We ran r2SCAN+rVV10 on PdSnSe4 in C2/m and found that its electron effective mass along the b axis is 0.36 m_0, its me* at 14° from a is 0.41 m_0 and its conduction-band effective mass at 14° from the normal to the (001) plane is 1.9 m_0.
When Al₂CaTe₄ in I422, tetragonal is calculated with r2SCAN+rVV10, the ab-plane effective electron mass is 0.32 m_0 and the electron effective mass along c is 0.27 m_0.
We ran r2SCAN+rVV10 on Cl₈CsPuRb₂ in P2/m, monoclinic and found that its electron effective mass along c is 4.9 m_0.
When K2CePuS4 in P2/m is calculated with r2SCAN+rVV10, the electron effective mass along the b axis is 3.6 m_0.
We ran r2SCAN on CrSe₆Y₃ in Pnnm, orthorhombic and found that its electron effective mass along c is 0.30 m_0, its effective electron mass in the a direction is 0.59 m_0 and its electron effective mass along the b axis is 0.60 m_0.
We ran r2SCAN+rVV10 on Rb2Na2ZrTe4 in C222 and found that its effective electron mass in the a direction is 1.3 m_0, its electron effective mass along the b axis is 2.0 m_0 and its electron effective mass along c is 3.5 m_0.
When Ni2Ge3O8 in C2/m is calculated with r2SCAN+U, the electron effective mass along the b axis is 0.37 m_0, the effective mass mn* for electrons 23° away from the c axis is 0.40 m_0 and the electron mass in a direction 23° away from the perpendicular to the b–c plane is 0.49 m_0.
We ran r2SCAN+rVV10 on AgNbO(SeO3)2 in Cmcm and found that its electron effective mass along c is 0.64 m_0, its electron effective mass along the b axis is 5.7 m_0 and its effective electron mass in the a direction is 7.8 m_0.
When AsBiK₄Na₂ in P-6m2, hexagonal is calculated with r2SCAN+rVV10, the ab-plane effective electron mass is 0.12 m_0 and the electron effective mass along c is 0.16 m_0.
We ran r2SCAN+U+rVV10 on Br₆CaRbTi in C2/c, monoclinic and found that its effective electron mass in the a direction is 9.9 m_0, its electron effective mass along the b axis is 29 m_0 and its electron effective mass along c is 45 m_0.
We ran r2SCAN on KNa₂NiO₂ in I4/mmm, tetragonal and found that its electron effective mass along c is 17 m_0.
When AlF₉Y₂ in P-3m1, trigonal is calculated with r2SCAN, the ab-plane effective electron mass is 0.65 m_0 and the electron effective mass along c is 0.67 m_0.
We ran r2SCAN on Cd₂IKO₆ in R3, rhombohedral and found that its ab-plane effective electron mass is 0.34 m_0 and its electron effective mass along c is 0.36 m_0.
We ran r2SCAN+rVV10 on K₃La₂Se₆Y in C2/m, monoclinic and found that its electron effective mass along the b axis is 0.59 m_0, its me* at 5° from a is 0.60 m_0 and its conduction-band effective mass at 5° from the normal to the (001) plane is 0.71 m_0.
When (C₆H₁₀N₂)(ClO₄)₂ in P-1, triclinic is calculated with r2SCAN+rVV10, the effective electron mass in the a direction is 1.7 m_0 and the effective electron mass along a direction 19° from [010] is 19 m_0.
When Ca₂Se₄Sn in Pnma, orthorhombic is calculated with r2SCAN+rVV10, the electron effective mass along the b axis is 0.60 m_0, the electron effective mass along c is 0.99 m_0 and the effective electron mass in the a direction is 3.9 m_0.
When C₈H₁₀N₄NiO₆S₂ in P-1, triclinic is calculated with r2SCAN+rVV10, the effective mass mn* for electrons 17° away from the c axis is 10 m_0 and the electron effective mass me* at 15° to [1−10] is 18 m_0.
When C₁₄H₁₀N₂ in P2₁/c, monoclinic is calculated with r2SCAN+rVV10, the electron effective mass along the b axis is 1.7 m_0 and the electron effective mass along c is 5.5 m_0.
We ran r2SCAN+rVV10 on P₂Se₆TlY in P2₁, monoclinic and found that its me* at 21° from a is 1.0 m_0, its electron effective mass along the b axis is 1.6 m_0 and its electron effective mass me* at 12° to [101] is 2.2 m_0.
We ran r2SCAN+rVV10 on CsLiMnTe₂ in I-4m2, tetragonal and found that its ab-plane effective electron mass is 1.1 m_0 and its electron effective mass along c is 4.7 m_0.
When Cl₂Pb₃Se₂ in C2/m, monoclinic is calculated with r2SCAN+rVV10, the electron effective mass along the b axis is 0.17 m_0, the conduction-band effective mass along the bc-plane normal is 0.27 m_0 and the electron effective mass along c is 1.4 m_0.
When C₁₆H₁₃N₃S in P-1, triclinic is calculated with r2SCAN+rVV10, the electron effective mass me* at 12° to [11−1] is 2.6 m_0, the electron effective mass me* at 6° to [1−1−1] is 7.5 m_0 and the electron effective mass me* at 16° to [101] is 13 m_0.
When CeN₂PaTe in I4mm, tetragonal is calculated with r2SCAN, the ab-plane effective electron mass is 0.67 m_0 and the electron effective mass along c is 2.0 m_0.
When CrLiP₂S₆ in C2/c, monoclinic is calculated with r2SCAN+rVV10, the electron effective mass me* at 5° to [10−1] is 2.9 m_0, the electron effective mass along the b axis is 6.6 m_0 and the electron mass in a direction 24° away from the perpendicular to the b–c plane is 9.7 m_0.
We ran r2SCAN+U+rVV10 on Tl2VBr6 in C2/m and found that its effective mass mn* for electrons 8° away from the c axis is 1.1 m_0, its electron mass in a direction 8° away from the perpendicular to the b–c plane is 1.1 m_0 and its electron effective mass along the b axis is 4.2 m_0.
We ran r2SCAN+rVV10 on NaLiHfBr6 in P-31c and found that its ab-plane effective electron mass is 3.1 m_0 and its electron effective mass along c is 11 m_0.
We ran r2SCAN+rVV10 on Ca₃Cu₂Mg₂Sb₄ in P-3m1, trigonal and found that its ab-plane effective electron mass is 0.25 m_0 and its electron effective mass along c is 2.1 m_0.
We ran r2SCAN+rVV10 on AsBaIn in P3m1, trigonal and found that its ab-plane effective electron mass is 0.42 m_0 and its electron effective mass along c is 0.77 m_0.
We ran r2SCAN+rVV10 on C₂₄H₂₀I₂N₄O₁₀ in P-1, triclinic and found that its electron effective mass m* along a direction tilted 15° from the reciprocal axis b* is 3.2 m_0, its electron mass in a direction 19° away from the perpendicular to the b–c plane is 9.3 m_0 and its effective mass mn* for electrons 9° away from the c axis is 16 m_0.
When CdF₅In in C2/c, monoclinic is calculated with r2SCAN, the electron mass in a direction 3° away from the perpendicular to the b–c plane is 0.44 m_0, the electron effective mass along the b axis is 0.46 m_0 and the effective mass mn* for electrons 3° away from the c axis is 0.47 m_0.
We ran r2SCAN+rVV10 on C₁₆H₁₈NPS₂ in P-1, triclinic and found that its me* (⊥ ab) is 7.5 m_0, its me* at 12° from a is 12 m_0 and its electron effective mass m* along a direction tilted 13° from the reciprocal axis b* is 30 m_0.
When F₂NP in Cmc2₁, orthorhombic is calculated with r2SCAN+rVV10, the effective electron mass in the a direction is 0.56 m_0, the electron effective mass along the b axis is 0.58 m_0 and the electron effective mass along c is 0.59 m_0.